According to r2SCAN meta-GGA, tetragonal BaPd2Zn2 (I4/mmm) has a volume of 21.2 Å³/atom.

According to r2SCAN meta-GGA, rhombohedral V7Rh6 (R-3m) has a volume of 14.2 Å³/atom.

According to r2SCAN meta-GGA, tetragonal MoPd2Ag (P4/mmm) has a volume of 15.5 Å³/atom.

At the r2SCAN meta-GGA level, cubic ScRh3C (Pm-3m) shows a volume of 13.5 Å³/atom.